Relaxed structures from a DFT study of P on As's site at the perfect screw dislocation in GaAs (F-43m)

They can include metastable forms and reference structures, such as a clean host or a free molecule. Learned potentials proposed many of the starting structures, and made any amorphous part.

The defect in the dipole's cell (As287Ga288P, charge -2), relaxed in r2SCAN:
576
Lattice="21.2493 -19.6576 2.0034 20.655 19.6576 -2.0062 0 0 16.0337" pbc="T T T"
Ga 30.109 10.239 -0.964
As 13.842 9.345 -0.755
As 27.779 9.464 -0.752
Ga 13.836 6.889 -0.686
As 25.471 6.178 -0.563
Ga 16.153 10.184 -0.602
Ga 23.126 10.261 -0.566
As 16.151 12.641 -0.567
Ga 25.433 13.565 -0.587
As 18.509 6.12 -0.51
Ga 20.82 6.962 -0.49
As 20.812 9.418 -0.53
As 23.117 12.718 -0.503
Ga 18.461 13.476 -0.471
Ga 18.533 3.665 -0.368
As 18.439 15.929 -0.323
Ga 20.737 16.784 -0.291
Ga 40.707 0.398 0.019
As 20.647 19.234 -0.033
Ga 5.787 0.478 0.111
As 25.704 -3.654 0.378
Ga 14.11 -2.948 0.38
Ga 30.036 0.522 0.431
As 5.689 2.922 0.385
Ga 35.97 3.607 0.444
Ga 28.019 -2.801 0.454
As 33.684 2.716 0.626
Ga 8.008 3.698 0.62
As 11.839 -3.854 0.721
As 8.006 6.166 0.73
As 30.409 -6.935 0.827
Ga 11.811 -6.27 0.78
Ga 31.289 6.953 0.911
As 10.336 9.402 0.973
As 31.292 9.413 0.99
As 9.462 -6.963 1.13
Ga 10.33 6.94 1.052
Ga 32.72 -6.139 1.198
As 28.941 6.256 1.223
Ga 12.668 10.173 1.205
As 32.709 -3.665 1.278
As 12.717 2.768 1.318
Ga 28.959 3.831 1.295
Ga 26.616 10.283 1.294
As 15.015 6.083 1.364
Ga 24.304 6.996 1.447
As 17.324 9.377 1.42
As 24.297 9.453 1.422
As 26.615 12.743 1.369
Ga 14.985 13.446 1.432
Ga 7.056 -2.759 1.538
Ga 15.019 3.621 1.508
As 21.991 6.154 1.522
Ga 17.328 6.919 1.469
Ga 19.637 10.215 1.475
As 19.627 12.67 1.526
Ga 21.936 13.515 1.525
As 4.748 -3.634 1.591
Ga 35.036 -2.928 1.597
As 26.667 2.906 1.583
As 10.675 -0.594 1.729
As 19.709 2.849 1.673
Ga 22.012 3.697 1.66
As 21.903 15.968 1.683
As 34.937 -0.486 1.946
Ga 12.908 0.34 1.906
Ga 26.611 0.434 1.894
As 17.504 -0.456 2.005
As 24.34 -0.395 1.98
Ga 2.273 0.436 2.004
Ga 19.793 0.4 1.955
Ga 37.24 0.37 2.029
As 6.957 -0.324 2.095
As 20 -16.81 2.296
Ga 22.304 -15.957 2.308
As 22.199 -3.692 2.282
Ga 17.568 -2.907 2.269
Ga 24.501 -2.836 2.316
As 22.282 -13.501 2.445
As 19.924 -6.99 2.44
Ga 22.234 -6.144 2.441
As 15.27 -3.755 2.397
As 37.173 2.813 2.395
Ga 4.534 3.728 2.405
Ga 17.623 -12.746 2.496
Ga 24.595 -12.662 2.516
As 17.621 -10.287 2.545
As 24.594 -10.203 2.544
Ga 19.933 -9.445 2.491
Ga 15.28 -6.205 2.537
As 15.311 -13.585 2.601
As 26.913 -6.9 2.598
As 29.269 -3.617 2.597
Ga 26.908 -9.355 2.674
Ga 10.624 -2.889 2.682
As 9.172 3.013 2.721
Ga 32.485 3.635 2.747
Ga 12.966 -9.474 2.763
As 12.969 -7.026 2.775
Ga 29.245 -6.086 2.773
As 32.476 6.104 2.845
Ga 29.997 0.632 2.974
Ga 30.113 10.254 3.047
Ga 9.081 0.606 3.086
As 11.522 6.107 3.124
As 33.924 -7.036 3.195
Ga 8.288 -6.092 3.2
Ga 11.523 3.639 3.217
Ga 31.574 -2.901 3.332
As 30.128 3.039 3.274
Ga 13.842 6.91 3.326
Ga 27.778 7.022 3.275
As 13.837 9.369 3.257
As 27.781 9.475 3.273
As 8.314 -3.628 3.383
As 25.466 6.189 3.448
Ga 16.155 10.185 3.41
Ga 23.122 10.253 3.443
As 16.15 12.639 3.449
Ga 25.427 13.553 3.415
As 18.503 6.112 3.499
Ga 20.816 6.955 3.517
As 20.808 9.411 3.478
As 23.113 12.709 3.504
Ga 18.46 13.479 3.54
As 36.228 -3.761 3.577
As 16.216 2.808 3.574
Ga 18.525 3.655 3.642
Ga 25.487 3.732 3.565
Ga 38.526 -2.909 3.703
Ga 3.549 -2.832 3.653
As 23.181 2.889 3.685
As 18.434 15.934 3.69
Ga 20.733 16.788 3.724
As 27.886 -0.331 3.899
As 13.964 -0.489 4.03
As 38.468 -0.458 3.968
As 3.38 -0.393 3.991
As 20.949 -0.424 3.989
Ga 16.274 0.367 3.952
Ga 23.224 0.439 3.96
Ga 40.754 0.399 4.013
As 20.643 19.237 4.003
Ga 5.651 0.437 4.073
Ga 33.896 0.363 4.069
As 23.477 -16.772 4.289
Ga 18.824 -16.001 4.335
As 18.736 -3.728 4.289
Ga 21.034 -2.874 4.256
As 31.657 -0.567 4.314
Ga 18.76 -6.181 4.438
As 25.694 -3.636 4.384
Ga 14.082 -2.929 4.387
Ga 28 -2.767 4.441
As 5.708 2.907 4.394
As 18.802 -13.544 4.478
As 25.761 -13.474 4.526
Ga 21.113 -12.699 4.459
As 21.106 -10.242 4.498
Ga 23.42 -9.399 4.531
As 16.453 -7.022 4.529
As 23.412 -6.941 4.47
Ga 35.985 3.628 4.463
Ga 14.144 -12.76 4.649
Ga 16.456 -9.476 4.567
Ga 25.727 -6.094 4.557
Ga 28.075 -12.65 4.696
As 14.144 -10.308 4.719
As 28.076 -10.198 4.7
As 11.76 -3.684 4.715
As 33.681 2.782 4.653
Ga 7.999 3.833 4.68
As 30.414 -6.966 4.841
Ga 11.767 -6.154 4.786
As 7.986 6.256 4.753
Ga 30.405 -9.421 4.927
Ga 31.282 6.942 4.915
As 10.34 9.409 4.985
As 31.289 9.404 4.994
As 9.453 -6.942 5.146
Ga 10.335 6.951 5.062
Ga 32.766 -6.292 5.189
As 28.952 6.189 5.242
Ga 12.669 10.174 5.24
As 32.806 -3.876 5.257
As 12.72 2.736 5.346
Ga 26.606 10.299 5.304
Ga 28.947 3.731 5.35
As 15.013 6.073 5.373
As 17.324 9.375 5.431
As 24.294 9.452 5.433
As 26.604 12.75 5.383
Ga 7.062 -2.808 5.513
Ga 15.022 3.607 5.525
As 21.986 6.156 5.532
Ga 17.327 6.915 5.481
Ga 24.298 6.994 5.46
Ga 19.639 10.214 5.483
As 19.632 12.671 5.534
Ga 14.985 13.443 5.45
Ga 21.943 13.519 5.534
As 4.745 -3.653 5.594
Ga 35.075 -2.957 5.594
As 26.637 2.926 5.587
Ga 9.043 0.548 5.651
As 19.707 2.849 5.681
Ga 22.01 3.701 5.668
As 21.914 15.974 5.69
Ga 19.773 0.398 5.943
Ga 26.708 0.48 5.863
As 17.493 -0.462 5.968
As 35.129 -0.51 5.955
As 6.828 -0.386 6.025
As 24.412 -0.38 5.981
Ga 37.372 0.37 6.028
Ga 12.832 0.31 6.059
Ga 2.28 0.436 6.055
As 20.008 -16.81 6.302
Ga 22.31 -15.962 6.314
As 22.207 -3.683 6.296
Ga 17.559 -2.91 6.268
Ga 24.509 -2.823 6.332
As 15.263 -3.761 6.388
As 37.193 2.807 6.398
Ga 4.533 3.727 6.391
As 22.287 -13.506 6.452
Ga 17.628 -12.737 6.507
Ga 24.598 -12.664 6.525
Ga 19.936 -9.439 6.503
As 19.928 -6.984 6.453
Ga 15.277 -6.212 6.536
Ga 22.238 -6.138 6.452
As 15.316 -13.57 6.618
As 17.624 -10.28 6.558
As 24.589 -10.209 6.551
As 26.9 -6.926 6.6
As 29.225 -3.653 6.576
Ga 12.963 -9.479 6.744
Ga 26.908 -9.383 6.676
As 12.962 -7.028 6.736
As 9.162 2.865 6.653
Ga 29.223 -6.109 6.771
Ga 10.624 -2.967 6.835
Ga 32.433 3.636 6.789
As 31.645 -0.586 6.908
As 32.459 6.103 6.858
As 10.709 -0.545 7.01
Ga 31.567 -3.015 7.144
As 11.506 6.094 7.13
Ga 30.11 10.242 7.055
Ga 8.275 -6.091 7.221
Ga 11.476 3.624 7.193
As 33.921 -7.037 7.251
As 30.112 2.893 7.314
Ga 13.835 6.888 7.335
Ga 27.77 7.034 7.258
As 13.841 9.343 7.268
As 27.776 9.478 7.27
As 8.284 -3.634 7.413
Ga 16.153 10.181 7.421
Ga 25.434 13.564 7.433
As 18.51 6.12 7.51
As 25.465 6.185 7.456
Ga 20.821 6.961 7.53
As 20.812 9.418 7.49
Ga 23.126 10.261 7.454
As 16.15 12.638 7.463
As 23.117 12.718 7.516
Ga 18.461 13.475 7.548
As 36.223 -3.764 7.605
As 16.235 2.81 7.592
Ga 25.484 3.728 7.601
Ga 38.518 -2.912 7.721
Ga 3.563 -2.825 7.661
As 23.176 2.889 7.693
Ga 18.533 3.665 7.653
As 18.437 15.927 7.698
Ga 20.735 16.783 7.729
As 27.76 -0.397 7.942
Ga 33.794 0.313 7.893
Ga 23.222 0.437 7.942
As 14.153 -0.501 8.028
As 38.453 -0.466 8.023
As 3.481 -0.381 8.012
As 20.93 -0.421 7.987
Ga 16.4 0.369 7.964
Ga 40.73 0.397 8.047
As 20.647 19.232 8.001
Ga 5.79 0.477 8.132
Ga 29.96 0.577 8.25
As 23.474 -16.769 8.304
Ga 18.835 -15.994 8.344
As 18.725 -3.723 8.296
Ga 21.025 -2.87 8.263
Ga 18.752 -6.178 8.447
As 25.694 -3.656 8.392
Ga 14.11 -2.946 8.398
As 5.69 2.921 8.403
As 18.807 -13.541 8.485
As 25.764 -13.473 8.539
Ga 21.117 -12.699 8.465
As 21.107 -10.244 8.506
Ga 23.42 -9.403 8.541
As 16.442 -7.018 8.539
As 23.41 -6.949 8.48
Ga 28.01 -2.816 8.477
Ga 35.971 3.599 8.459
Ga 16.447 -9.474 8.577
Ga 25.724 -6.109 8.565
As 33.664 2.727 8.633
Ga 8.009 3.698 8.637
Ga 14.13 -12.752 8.661
Ga 28.072 -12.63 8.74
As 14.127 -10.289 8.728
As 28.075 -10.181 8.726
As 11.838 -3.852 8.739
As 8.007 6.166 8.748
As 30.405 -6.951 8.844
Ga 11.812 -6.267 8.798
Ga 30.41 -9.411 8.938
Ga 31.29 6.951 8.934
As 10.336 9.405 8.993
As 31.293 9.411 9.008
As 9.463 -6.96 9.148
Ga 10.33 6.943 9.07
Ga 32.721 -6.168 9.194
As 28.94 6.257 9.236
Ga 12.665 10.185 9.224
As 32.72 -3.703 9.255
As 12.716 2.768 9.336
Ga 28.956 3.834 9.313
Ga 26.616 10.284 9.32
As 15.014 6.085 9.385
As 17.323 9.377 9.442
As 24.297 9.453 9.443
As 26.616 12.743 9.391
Ga 15.018 3.622 9.528
As 21.992 6.154 9.543
Ga 17.328 6.919 9.489
Ga 24.304 6.997 9.47
Ga 19.636 10.216 9.494
As 19.625 12.671 9.546
Ga 14.973 13.465 9.453
Ga 21.935 13.515 9.544
As 4.749 -3.635 9.611
Ga 35.037 -2.927 9.597
Ga 7.057 -2.758 9.557
As 26.666 2.904 9.591
As 19.711 2.849 9.694
Ga 22.014 3.696 9.683
As 21.9 15.967 9.704
As 10.674 -0.596 9.751
Ga 12.906 0.339 9.925
Ga 26.616 0.432 9.915
As 17.505 -0.456 10.027
As 34.895 -0.492 9.952
As 24.342 -0.396 9.995
Ga 2.272 0.436 10.029
Ga 19.794 0.399 9.981
Ga 37.211 0.36 10.025
As 6.96 -0.323 10.116
As 20.005 -16.81 10.316
Ga 22.308 -15.956 10.328
As 22.2 -3.692 10.3
Ga 17.568 -2.907 10.289
Ga 24.503 -2.836 10.337
As 15.269 -3.754 10.415
As 37.159 2.804 10.414
Ga 4.535 3.729 10.424
As 22.283 -13.501 10.463
Ga 17.621 -12.749 10.513
Ga 24.595 -12.663 10.534
Ga 19.932 -9.447 10.509
As 19.923 -6.99 10.458
Ga 22.233 -6.144 10.459
As 15.306 -13.591 10.616
As 17.619 -10.289 10.563
As 24.592 -10.205 10.561
As 26.909 -6.906 10.613
Ga 15.28 -6.206 10.556
As 29.268 -3.632 10.595
Ga 26.905 -9.358 10.69
Ga 10.624 -2.888 10.703
As 9.173 3.013 10.74
Ga 12.967 -9.474 10.781
As 12.969 -7.026 10.793
Ga 29.239 -6.09 10.786
Ga 30.084 0.593 10.793
Ga 32.475 3.619 10.78
As 32.478 6.091 10.864
Ga 9.084 0.607 11.109
As 11.521 6.111 11.143
Ga 30.114 10.248 11.067
As 33.915 -7.022 11.216
Ga 8.289 -6.093 11.219
Ga 11.523 3.641 11.235
Ga 31.583 -2.879 11.264
As 30.13 2.988 11.257
Ga 13.839 6.919 11.345
Ga 27.787 7.005 11.301
As 13.832 9.381 11.278
As 27.785 9.462 11.294
As 8.315 -3.629 11.402
Ga 16.15 10.194 11.427
Ga 25.427 13.553 11.434
As 18.504 6.111 11.517
As 25.471 6.184 11.467
Ga 20.816 6.955 11.536
As 20.809 9.412 11.496
Ga 23.122 10.253 11.462
As 16.142 12.651 11.465
As 23.113 12.709 11.522
As 36.206 -3.737 11.605
As 16.217 2.807 11.592
Ga 25.498 3.726 11.583
Ga 18.453 13.486 11.557
Ga 38.509 -2.907 11.716
Ga 3.547 -2.833 11.672
As 23.191 2.886 11.704
Ga 18.526 3.654 11.661
As 18.422 15.94 11.707
Ga 20.723 16.789 11.74
As 27.953 -0.318 11.871
As 13.962 -0.49 12.049
As 38.423 -0.459 11.986
As 3.382 -0.394 12.013
As 20.964 -0.423 12.012
Ga 16.273 0.366 11.971
Ga 23.247 0.435 11.986
Ga 40.719 0.396 12.034
As 20.628 19.238 12.016
Ga 33.852 0.299 12.124
Ga 5.652 0.438 12.093
As 31.616 -0.619 12.188
As 23.478 -16.771 12.308
As 18.739 -3.728 12.307
Ga 21.038 -2.873 12.275
Ga 18.814 -16.006 12.351
As 25.71 -3.631 12.396
Ga 14.082 -2.93 12.405
Ga 28.021 -2.75 12.442
As 5.709 2.909 12.412
As 18.797 -13.548 12.495
As 25.763 -13.472 12.544
Ga 21.11 -12.701 12.476
As 21.105 -10.243 12.515
Ga 23.42 -9.398 12.549
As 16.453 -7.024 12.546
As 23.416 -6.94 12.487
Ga 18.761 -6.181 12.456
Ga 35.959 3.613 12.486
Ga 16.455 -9.478 12.584
Ga 25.732 -6.089 12.573
Ga 14.142 -12.765 12.667
Ga 28.077 -12.645 12.713
As 14.144 -10.312 12.736
As 28.08 -10.191 12.717
As 11.761 -3.687 12.733
As 33.664 2.743 12.681
Ga 8 3.836 12.698
Ga 11.767 -6.157 12.804
As 7.987 6.261 12.77
Ga 30.408 -9.403 12.944
As 30.42 -6.947 12.857
Ga 31.287 6.929 12.936
As 10.339 9.42 13.001
As 31.29 9.394 13.012
Ga 10.335 6.959 13.079
As 9.454 -6.947 13.164
Ga 32.769 -6.236 13.21
As 32.791 -3.818 13.262
As 28.968 6.143 13.258
Ga 12.664 10.197 13.259
Ga 26.608 10.293 13.321
As 12.719 2.736 13.363
Ga 28.979 3.666 13.38
As 15.012 6.074 13.387
As 17.323 9.376 13.443
As 24.295 9.448 13.45
As 26.605 12.746 13.399
Ga 7.062 -2.808 13.53
Ga 15.021 3.607 13.541
As 21.988 6.154 13.548
Ga 17.326 6.917 13.495
Ga 24.301 6.99 13.478
Ga 19.637 10.217 13.499
As 19.63 12.674 13.548
Ga 14.974 13.466 13.462
Ga 21.941 13.52 13.549
As 4.745 -3.653 13.612
Ga 35.051 -2.876 13.62
As 26.652 2.916 13.605
Ga 9.043 0.551 13.673
As 19.71 2.848 13.697
Ga 22.015 3.699 13.684
As 21.911 15.975 13.704
Ga 26.784 0.473 13.869
As 17.497 -0.463 13.985
P 35.078 -0.501 13.973
As 6.83 -0.386 14.043
As 24.464 -0.378 14
Ga 37.263 0.335 14.039
Ga 19.778 0.397 13.96
Ga 12.831 0.31 14.078
Ga 2.269 0.437 14.069
As 19.998 -16.813 14.319
Ga 22.302 -15.964 14.33
As 22.217 -3.681 14.313
Ga 17.561 -2.911 14.284
Ga 24.523 -2.822 14.346
As 15.264 -3.762 14.404
As 37.17 2.786 14.416
Ga 4.531 3.728 14.407
As 22.284 -13.507 14.469
Ga 17.621 -12.744 14.525
Ga 24.597 -12.662 14.542
Ga 19.935 -9.441 14.52
As 19.93 -6.984 14.47
Ga 22.241 -6.137 14.469
As 15.309 -13.581 14.636
As 17.622 -10.285 14.576
As 24.592 -10.206 14.568
As 26.909 -6.915 14.616
Ga 15.277 -6.214 14.553
As 29.246 -3.623 14.591
Ga 26.911 -9.373 14.692
As 9.162 2.867 14.67
Ga 12.962 -9.484 14.762
As 12.962 -7.032 14.753
Ga 29.231 -6.08 14.784
Ga 32.43 3.612 14.825
Ga 10.623 -2.971 14.852
As 32.46 6.087 14.88
As 10.707 -0.548 15.031
As 31.683 -0.518 15.065
As 11.507 6.095 15.145
Ga 8.275 -6.093 15.237
Ga 31.583 -2.931 15.176
Ga 11.476 3.625 15.209
As 33.911 -7.008 15.274
Ga 27.781 7.014 15.267
As 8.283 -3.636 15.43
As 30.125 2.835 15.378
As 36.206 -3.738 15.616
As 16.235 2.809 15.605
Ga 25.492 3.72 15.617
Ga 38.507 -2.905 15.742
Ga 3.561 -2.824 15.675
As 23.181 2.886 15.708
Ga 33.818 0.274 15.931
Ga 23.24 0.434 15.949
As 14.154 -0.503 16.043
As 38.42 -0.459 16.025
As 3.479 -0.38 16.023
As 20.943 -0.42 15.999
As 27.818 -0.38 15.993
Ga 16.4 0.368 15.977
As 23.471 -16.768 16.318
As 18.728 -3.723 16.312
Ga 21.029 -2.87 16.276
Ga 18.814 -16.01 16.359
As 18.8 -13.552 16.502
Ga 21.11 -12.705 16.481
As 21.106 -10.248 16.522
As 23.413 -6.948 16.497
Ga 18.753 -6.178 16.462
As 25.764 -13.471 16.555
Ga 16.446 -9.476 16.593
Ga 23.42 -9.404 16.557
As 16.443 -7.019 16.555
Ga 25.728 -6.105 16.58
Ga 14.127 -12.757 16.68
As 14.126 -10.293 16.746
As 28.077 -10.175 16.742
Ga 28.072 -12.625 16.756
Ga 30.411 -9.399 16.955
